| compound | system | theory | remark | total spin moment in charge state +4 [Bohr magnetons] |
|---|---|---|---|---|
| nitrogen on the oxygen site with added fluorine near the interface of a-SiO₂ on a-InGaZnO₄ | distance from interface 1 into the amorphous InGaZnO₄: 6.5 Å | hybrid DFT (HSE06) | one site in one model | 0.00 |